Simulation summary

crystal & space group & method & remark & result \\
\hline
LiCa$_2$AgCl$_6$ & R3, rhombohedral & PET-MAD-S 1.6 (machine-learned potential) & - & volume per atom 25 Å3/atom \\
AgInTe$_2$ & R$\bar{3}$m, rhombohedral & DFT-PBEsol & doubtful & electronic DOS in a window of about ±0.2 eV centered on the Fermi energy 0.501 states/eV per atom \\